Calculated properties

At the rev-vdW-DF2 level, HCOO* on O-precovered Ru(0001), 9.8 O nm⁻² (1.02 nm² cell) (remark: this method missed its lab check on clean surfaces) shows an E_form (ref. H₂O(g), CH₄(g), H₂(g)) of 0.90 eV and an adsorption energy difference from the bare surface (positive if weaker) of 0.23 eV.
According to rev-vdW-DF2, SiH2I adsorbed on Si-terminated tetragonal MoSi2(112) precovered with 5.6 I per nm² (1.24 nm² cell) (remark: the surface itself rearranges; the layer rearranges into a higher form than its reference, and a lower one may exist; an adsorbed state may be short-lived; the search may have missed a lower arrangement of the layer) has a shortest bond from adsorbate Si to surface Si of 2.40 angstrom, a length of the Si–H bond in the adsorbed state of 1.49 angstrom and a length of the Si–I bond in the adsorbed state of 2.48 angstrom.
According to DFT-r2SCAN, a Ca atom occupying a Ga lattice site complexed with a Be atom occupying a Ga lattice site (Ca(Ga)–Be(Ga)) in hexagonal GaN (net spin 1 μB at charge -1 and 0 μB at charge -2) (remark: the pair isn't bound at some charges; such energies were too low in their lab check) has a vertical photoluminescence energy for electron capture at charge -1 of 0.83 eV, a vertical photoionisation energy for electron release from charge state -2 of 1.86 eV, a vertical emission energy for radiative hole capture at charge state -2 of 0.51 eV and an E_opt (vertical), hole photoionization to the valence band from charge -1 of 1.54 eV.
At the DFT-r2SCAN level, Al diffusion along the Σ13 (320)[001] symmetric tilt grain boundary in fcc Cu (remark: this method missed its lab check) shows a migration energy of the Al–vacancy pair on Cu sites along [001] of 0.72 eV, a migration energy of the Al–vacancy pair on Cu sites along [23̄0] of 1.32 eV, an activation energy for migration of the Al interstitial or interstitialcy along [001] of 1.01 eV and an activation energy for migration of the Al interstitial or interstitialcy along [23̄0] of 1.51 eV.